Q: What does HSE06-D3(BJ)//r²SCAN+rVV10 give for the etch step H2O2(g) → H2O (near the surface, with no covalent bond to it) + O (on its neighbour Si and the site's own Si), with the surface's Si-Si (the named bond) parted (the first reaction of H2O2 near the Si-Si back bond of (*Si)2(*SiH)SiF) on Si(100)(2×1)-H, one H atop each dimer atom (1.18 nm² slab cell) (remark: not checked against measurements)?
A: The adsorption energy before reaction (negative if bound) is -0.35 eV and the reaction energy (from the separated reactants to the product) is -5.15 eV.